DFT results

DFT (r2SCAN) run on hexagonal strontium aluminum arsenide (SrAl2As2) (P63/mmc, hexagonal), (11-20) facet, 6.0 Å thin film finished: theoretical electronic band gap = 0.00 eV